{"compound": "Ru(c-C(CHCH3)CHCHCHCHCH)(CH2CHCHCH2) adsorbate on the (0001) facet of Ru", "method": "rev-vdW-DF2", "shortest Ru(adsorbate)–Ru(surface) bond length [angstrom]": 2.33, "shortest C-Ru distance (adsorbate C, surface Ru) [angstrom]": 2.15, "maximum Ru-C bond length within the adsorbate [angstrom]": 2.23, "maximum C–C bond distance in the adsorbate [angstrom]": 1.53}